Q: What does DFT (r2SCAN) give for a phosphorus interstitial defect in B-niobium(V) oxide (remark: the spin is unsure; a lower state may be missing; this charge state isn't settled)?
A: The local moment on the P atom (charge +4, in its PAW sphere) is 0.02 μB.

Q: What does DFT (r2SCAN) give for substitutional phosphorus on the fluorine site in trigonal yttrium oxyfluoride?
A: The local moment on the P atom (charge -1, in its PAW sphere) is 0.35 μB.